First-principles data

With GGA-PBEsol, we obtain for HfO6Sc2Sr (space group P-3m1, No. 164) a bulk modulus K of 151 GPa.